Computed values

Task: estimate the HSE06 on r2SCAN geometries result for an O atom (bonded to 1 In, 1 Ga and 2 Zn; 3.59 Å from the defect) at interstitial H (charge -1; as H on metal; nearest metals Zn at 1.7 Å, Ga at 1.7 Å, Zn at 2.9 Å, Zn at 3.0 Å and In at 3.3 Å) in non-crystalline In–Ga–Zn oxide with [In]:[Ga]:[Zn] = 1:1:2 (remark: such values missed their lab check; a learned potential made the glass; usually not the lowest form at this charge; includes a lasting rearrangement of the glass).
Answer: nuclear quadrupole coupling constant C_Q of ¹⁷O -1.63 MHz

Q: What does DFT (PBEsol) give for tetragonal HfO2:Y,Ta (P42/nmc, 12.5% Y and 12.5% Ta relative to all cations) (stress-free, one quasi-random Hf24Y4Ta4O64 cell) (remark: not checked against measurements)?
A: The calculated electronic band gap (counting any defect levels) is 3.75 eV.

Q: What does ωB97M-V//ωB97X-D3(BJ) give for the gas-phase dissociative ionization e⁻ + Cu(acac)(OH2) → Cu(acac) + H2O⁺ + 2 e⁻ (acac: acetylacetonato) (remark: not checked against measurements)?
A: The thermochemical reaction threshold ΔE(0 K) is 13.15 eV.

Task: estimate the rev-vdW-DF2 result for an adlayer of MoCp on Mo(321) (1.11 nm² cell).
Answer: Φ at 0.9 adsorbates per nm² 4.13 eV, mean Bader charge per adsorbate at 0.9 per nm² -0.04 e, Φ at 1.8 adsorbates per nm² 3.79 eV, mean Bader charge per adsorbate at 1.8 per nm² -0.16 e, Φ at 2.7 adsorbates per nm² 3.71 eV and mean Bader charge per adsorbate at 2.7 per nm² -0.18 e